First-principles data

Compound, Symmetry, Functional, Remark, Energy of mixing from FePd2Cu and FePd2Pt in the I4/mmm structure [meV/atom]
orthorhombic Fe2Pd4CuPt, Cmmm, PBEsol+SOC, doubtful: it includes the strain energy of another functional's geometry, 4.754